- substitutional Si at the Σ5(210)[001] symmetric tilt grain boundary in fcc Cu, Si at one atom per 0.14 nm² of GB, loading along the GB normal at 0 K, no Poisson relaxation, 30-site bicrystal cell, narrowest dimension 3.6 Å, GB separation 12 Å, strain from clean bicrystal length L0, σ > 0 in tension: RPBE (remark: a rearranged structure's, as it has already given way in part) normal stress at 9% strain 11.1 GPa, normal stress at 12% strain 12.8 GPa, normal stress at 13.5% strain 13.4 GPa, normal stress at 14.25% strain 13.6 GPa, normal stress at 18% strain 10.0 GPa
- interstitial N at the Σ5 (310)[001] symmetric tilt grain boundary in bcc Mo, N at one atom per 0.31 nm² of GB, loading along the GB normal at 0 K, no Poisson relaxation, 52-site bicrystal cell, narrowest dimension 5.2 Å, GB separation 13 Å, strain from clean bicrystal length L0, σ > 0 in tension: RPBE (remark: not fully relaxed; a rearranged structure's, as it has already given way in part) normal stress at 13.5% strain 16.5 GPa, normal stress at 15% strain 16.8 GPa